DFT results

gaseous IrOF4, name: tetrafluorooxoiridium by PBE0-D3(BJ)//ωB97X-D3(BJ) => electronic energy of the quartet relative to the doublet 0.10 eV